DFT results

An O atom (bonded to 1 Ga and 2 Zn; 3.71 Å from the defect) at an O vacancy with one H 4.3 Å away (charge -1; as H on metal; the missing O was bonded to 2 In and 2 Zn; the metals nearest to the vacant site are In at 1.7 Å, Zn at 1.9 Å, Zn at 2.0 Å, Zn at 2.6 Å and Zn at 3.3 Å) in amorphous In-Ga-Zn oxide (In:Ga:Zn = 1:1:2) was studied in HSE06 on r²SCAN geometries (remark: such values missed their lab check; a learned potential made the glass; it may ionize in a larger cell; metals trap two of the electrons, and in HSE06 such forms are almost never as stable as charge +1; includes a lasting rearrangement of the glass), where its ¹⁷O QCC (C_Q) equals 4.42 MHz.
Within rev-vdW-DF2, atomic Co adsorbed on Al/Co-terminated CoAl(110) precovered with 6.6 Cl per nm² (0.91 nm² surface supercell) is found to have a smallest bond length between Co of the adsorbate and Al of the surface of 2.30 angstrom and a shortest adsorbate-surface Co-Co bond length of 2.57 angstrom.
Within B2GP-PLYP-D3(BJ)//ωB97X-D3(BJ), the gas-phase dissociation P(iPr)3 → P(iPr)2 + iPr (remark: not checked against measurements) is found to have a BDE at 0 K of 2.70 eV.
Within optB88-vdW//rev-vdW-DF2, adsorbed Ta(CH3)3Cl2 on Si-terminated TaSi2(10-12) carrying 7.9 pre-adsorbed Cl per nm² (1.53 nm² surface supercell) (remark: the same calculation in rev-vdW-DF2 missed its lab check on clean surfaces; the surface itself rearranges; the layer rearranges into a lower form than its reference; may include a further rebuilding of the surface) is found to have an adsorption energy (negative values indicate binding) of -0.58 eV.
Within r2SCAN, H in an interstitial position (H_i) in cubic scandium(III) oxide (Ia-3, No. 206) (in the most stable geometry along its diffusion pathway) (remark: a rival form or path lies close; not checked against measurements) is found to have a minimum principal component of the elastic dipole tensor, charge state -1, Fermi level at the valence band maximum (positive for expansion) of 2.4 eV, a middle eigenvalue of the elastic dipole tensor, charge state -1, E_F at the valence band maximum (positive for lattice expansion) of 4.8 eV and a largest principal value of the elastic dipole tensor in charge state -1 with the Fermi level at the VBM (positive for lattice expansion) of 4.8 eV.
aniline adsorbed on bare diamond(100), with symmetric dimers (2×1) (coverage 0.99 per nm², intact) was studied in r²SCAN+rVV10, where its E_def(surface) equals 2.38 eV, its ΔE_def of the adsorbate equals 6.28 eV, its ΔE_int of the deformed adsorbate and slab equals -14.53 eV and its ΔE_c,nl on adsorption (nonlocal dispersion term) equals -0.65 eV.
a free-standing (001) slab of polar orthorhombic (Pca21) Hf0.5Zr0.5O2 with 6 cation layers (polar axis c, Hf and Zr in alternating planes, 1×2 cell, with 2 OH⁻ on the positive face and 2 H⁺ on the negative face, doped with 2 La for Hf and 1 O vacancy per 53 Å² cell, dopants in the outermost cation layer at the negative face) was studied in r²SCAN+rVV10 (remark: not checked against measurements), where its average bond-vector change from doping in cation layer 1, counting from the positively polarized face equals 0.01 angstrom, its average bond-vector change from doping in cation layer 2, counting from the positively polarized face equals 0.01 angstrom, its average bond-vector change from doping in cation layer 3, counting from the positively polarized face equals 0.04 angstrom, its average bond-vector change from doping in cation layer 4, counting from the positively polarized face equals 0.16 angstrom, its average bond-vector change from doping in cation layer 5, counting from the positively polarized face equals 0.40 angstrom and its average bond-vector change from doping in cation layer 6, counting from the positively polarized face equals 1.00 angstrom.
Cl substituting for Al at the coincidence interface of Al-terminated θ-CuAl2(001) with N-terminated WC-type TaN(0001) (most stable site, one solute atom per 1.08 nm², matched at 3:15 surface cells, rotated by 15°, TaN strained by 0.1% and -3.7%) was studied in r2SCAN (remark: an idealized interface, with no sites tried inside the TaN), where its d_min(Cl-Al) at the Cl solute equals 2.31 angstrom, its d_min(Cl-N) at the Cl solute equals 2.92 angstrom and its Voronoi volume of the Cl solute equals 18.8 Å^3.
A Zn–Zn defect pair (ZnAl–ZnAl) in aluminum nitride (charge -1, spin 1/2, about Cs symmetry, nucleus: N with 3 Al at 1.85 to 1.87 Å and 1 Zn at 2.04 Å, 3.12 Å from the atom with the most spin) was studied in PBEsol on HSE06 geometries, where its ¹⁴N isotropic hyperfine coupling constant equals 6.81 MHz, its dipolar hyperfine coupling T of ¹⁴N (A∥ = A_iso + 2T) equals 6.94 MHz, its C_Q(¹⁴N) equals 1.59 MHz and its spin density integrated over the atom's Voronoi cell equals 0.141 electrons.
Within RPBE-D3//r²SCAN+rVV10, Sn(NMe2)4 adsorbed on a free monolayer of h-BN (intact molecule, surface coverage 0.74 nm^-2) (remark: not checked against measurements) is found to have an E_ads (negative for stable adsorption) of -0.62 eV.
The reaction Ge2H6(g) + Cl* → GeH3* + GeH3Cl(g) (exchange with a surface group; the two bonds swap partners) at a surface Sn atom next to Ge on Cl-covered Ge(001)-2×1 (2.56 nm² cell) was studied in rev-vdW-DF2//r²SCAN+rVV10 (remark: not checked against measurements; other bonds change too), where its reaction energy with both reactants and products at infinite separation equals -0.35 eV, its E_rxn with the gaseous product still adsorbed, relative to the separated reactants equals -0.41 eV and its desorption energy of the gaseous product equals 0.06 eV.
Within r²SCAN+rVV10, a freestanding (201)-oriented antipolar Pbca ZrO2 thin film with a thickness of 8 cation layers (planes indexed using lattice constants 10.1, 5.3, 5.1 Å, after adsorption of 6 H2O on each face of the 75 Å² cell) (remark: not checked against measurements) is found to have an effective coordination number in cation layer 1 from the surface, averaged over both faces of 6.3, an effective coordination number in cation layer 2 from the surface, averaged over both faces of 6.8, an effective coordination number in cation layer 3 from the surface, averaged over both faces of 6.8 and an effective coordination number in cation layer 4 from the surface, averaged over both faces of 6.8.